Crystal  Symmetry  Method  Remark  Mixing enthalpy with respect to F222 HfTiGe2Si2 and F222 TaTiGe2Si2 [meV atom⁻¹]
HfTaTi2Ge4Si4  C222  GGA-PBE  doubtful: it includes the strain energy of another functional's geometry  -5.439